Formula  Symmetry  Functional  Result
K2SnSe3  P-1  HSE  computed band gap 2.61 eV
PdFe₂  Fd-3m, No. 227  r²SCAN  formation energy -0.01 eV per atom
GaCo₃Fe₂  P-3m1, No. 164  r²SCAN  formation energy -0.25 eV per atom
HgAg₂GeTe₂Se₂  C2, No. 5  r2SCAN+rVV10  density 6.59 g/cm³; energy above competing phases 30 meV/atom; cohesive energy 2.83 eV/atom